First-principles data

According to r2SCAN+rVV10, a surface Ru atom (bonded to 9 Ru, and to C of the adsorbate; 0.1 Å above the adsorbate-free surface's top heavy atom; one of 2 alike) beside the adsorbed product of the step Co(C5H5)(CO)* → Co(C5H5)* + CO* (earlier: CoCp(CO)2 dissociates at its bond to CO) on bare (0001)-oriented ruthenium surface (coverage 0.99 per nm²) (remark: not fully relaxed in its magnetic state; may be in another magnetic state; the product may have lower forms) has a length of the shortest ruthenium–ruthenium bond of 2.62 angstrom, a max. Ru-Ru bond distance of 2.76 angstrom and a d(Ru–C_ads) of 1.86 angstrom.